DFT results

We ran PBEsol+SOC on alpha-O (space group C2/m) (input structure in space group C2/m) and found that its maximum spin magnetic moment on a single atom is 0.805 μB and its maximum absolute local orbital moment is 0.001 μB.